* Al self-diffusion along the Σ13 (510)[001] symmetric tilt grain boundary in fcc Al: r2SCAN meta-GGA (remark: this method missed its lab check) Al vacancy formation energy 0.27 eV, Al self-interstitial formation energy 0.18 eV